Computed values

ordered Ba0.5Sr0.5MgGe in P4mm by r2SCAN => volume-specific absorption cross-section σ_abs/V of a small sphere in H₂O (400–700 nm) 10 μm²/μm³, volume-specific absorption cross-section σ_abs/V of a small sphere in H₂O (700–1350 nm) 1.7 μm²/μm³
Mg8Pd2Pt in C2/m by r2SCAN => volume-specific absorption cross-section σ_abs/V of a small sphere in H₂O (400–700 nm) 24 μm²/μm³, volume-specific absorption cross-section σ_abs/V of a small sphere in H₂O (700–1350 nm) 2.5 μm²/μm³
Ag5Sb in P-62m by r2SCAN => volume-specific absorption cross-section σ_abs/V of a small sphere in H₂O (400–700 nm) 18 μm²/μm³, volume-specific absorption cross-section σ_abs/V of a small sphere in H₂O (700–1350 nm) 5.2 μm²/μm³
Zr5PdZn4 in P4/mmm by r2SCAN => volume-specific absorption cross-section σ_abs/V of a small sphere in H₂O (400–700 nm) 16 μm²/μm³, volume-specific absorption cross-section σ_abs/V of a small sphere in H₂O (700–1350 nm) 4.9 μm²/μm³
LaCrAs2 in R-3m by r2SCAN => volume-specific absorption cross-section σ_abs/V of a small sphere in H₂O (400–700 nm) 13 μm²/μm³, volume-specific absorption cross-section σ_abs/V of a small sphere in H₂O (700–1350 nm) 3.6 μm²/μm³
beta-MnB by r2SCAN => volume-specific absorption cross-section σ_abs/V of a small sphere in H₂O (400–700 nm) 14 μm²/μm³, volume-specific absorption cross-section σ_abs/V of a small sphere in H₂O (700–1350 nm) 3.7 μm²/μm³
Fe4Co3 in R3m by r2SCAN => volume-specific absorption cross-section σ_abs/V of a small sphere in H₂O (400–700 nm) 15 μm²/μm³, volume-specific absorption cross-section σ_abs/V of a small sphere in H₂O (700–1350 nm) 5.2 μm²/μm³
Mg5IrAu2 in Pbam by r2SCAN => volume-specific absorption cross-section σ_abs/V of a small sphere in H₂O (400–700 nm) 15 μm²/μm³, volume-specific absorption cross-section σ_abs/V of a small sphere in H₂O (700–1350 nm) 3.3 μm²/μm³